DFT results

Q: What does a collision-limit estimate on ωB97M-V//PBE0-D3(BJ) give for the gas-phase reaction ZrCl(OMe)3 → Zr(OMe)3 + Cl (remark: not checked against measurements)?
A: The log10 of an upper bound on the high-pressure rate constant in s⁻¹ (200 °C) is -37.9, the log10 of an upper bound on the high-pressure rate constant in s⁻¹ (300 °C) is -28.1 and the log10 of an upper bound on the high-pressure rate constant in s⁻¹ (400 °C) is -21.3.

Task: estimate the a collision-limit estimate on PBE0-D3(BJ) result for the gas-phase reaction AlCl3(NMe3) → AlCl3 + NMe3 (remark: not checked against measurements).
Answer: log10 of an upper bound on the high-pressure rate constant in s⁻¹ (200 °C) -1.1, log10 of an upper bound on the high-pressure rate constant in s⁻¹ (300 °C) 2.4 and log10 of an upper bound on the high-pressure rate constant in s⁻¹ (400 °C) 4.8